Simulation summary

Zn4Ca15GeO20 (No. 1) / r2SCANh / density 3.97 g/cm³ / energy above competing phases 101 meV/atom
W2SeS3 (Pbcm) / the study of doping limits (r2SCAN+rVV10, against HSE06's band edges) / n-type doping limit below the conduction-band bottom -0.98 eV